Calculated properties

compound; space group; system; functional; remark; E_surf [J m-2]
BiCdZnO₂(PO₄); Pnma, orthorhombic; (212) face; GGA-PBEsol; -; 0.69
Ag₃PS₄ (silver thiophosphate); Pmn2₁, orthorhombic; (110) face; r²SCAN; -; 0.22
KBaHgSeSF; Pmmn, orthorhombic; (114) face; r²SCAN+rVV10; -; 0.34
Mg₅Ta₄O₁₅; P1, triclinic; (011) face; r²SCAN; -; 1.07
Co₃CuSi₄; R3, rhombohedral; (112̄0) face, spin polarisation off; r²SCAN; -; 1.45
Hf₂ZrO₆; Pca2₁, orthorhombic; (120) face; r²SCAN; -; 1.63
SrLuMgGa₂S₆F; P312, trigonal; (21̄1̄2) face; r²SCAN+rVV10; perhaps lowered by a distortion; 0.58
Zr₂GaSi₃; Amm2, orthorhombic; (102) face; r²SCAN; -; 1.59
Sn₇Nb₁₂O₄₄; P1̄, triclinic; (010) face; r²SCAN; -; 1.04
Sc3WRu4; R-3m; (01-18) surface; r²SCAN; -; 2.42
La₃NTe₃; Cmce, orthorhombic; (001) face; r²SCAN+rVV10; -; 0.48
KLa2AsSe2; P-3m1; (0001) surface; r²SCAN+rVV10; may be polar; 0.93
Ti₂BeN; Cmcm, orthorhombic; (021) face; GGA-PBEsol; -; 2.56
La₄Te₃; I4̄3d, cubic; (100) face; r²SCAN+rVV10; -; 0.93
CaMgCl₄; I4₁/a, tetragonal; (001) face; r²SCAN+rVV10; -; 0.32
Sc₄WRu₅; P4/m, tetragonal; (210) face; r²SCAN; -; 2.36